Computed values

Crystal  Space group  System  Method  Remark  Lowest zone-center optical phonon frequency (negative if imaginary) [1/cm]
rhombohedral Sn<sub>2</sub>C<sub>3</sub>Si<sub>3</sub>  R3m  -  r2SCAN  -  -331.4
tetragonal AgCuTi<sub>4</sub>  P4/mmm  keeping the Ti<sub>4</sub>AuAg lattice  PBEsol  -  84.48
monoclinic Se<sub>2</sub>S  C2  ε<sub>biax</sub> = +1% in the (010) plane  rVV10  doubtful: it relaxed to a cell whose proportions differ from the given one's by over 8%  117.2
tetragonal Ga<sub>2</sub>TiIn  P4/mmm  -  r2SCAN  -  107.4